First-principles data

Crystal	Space group	Case	Method	Result
YOsO4	Pc	-	DFT-HSE06	volume 12.1 Å³ per atom
RuIrTeO6	P42nm	-	r²SCAN+rVV10	largest atomic moment 0.75 μB; magnetisation 0.00 T; size of the spin polarisation at Fermi level 0.00 %; lead of parallel spins over the best other order -25 meV per magnetic atom
Zr4VMn6Si	P-3m1	double counting: fixed, bands: r2scan, kelvin: 600	r²SCAN+DMFT at 600 K with a fixed double counting, paramagnetic	paramagnet's gap by DMFT 0.0 eV; paramagnet's largest lasting local moment along one axis by DMFT 1.09 μB; largest instantaneous local moment along one axis by DMFT 2.37 μB
Mo2SiO5	C2	-	DFT-r2SCAN	magnetic moment 0.00 μB per atom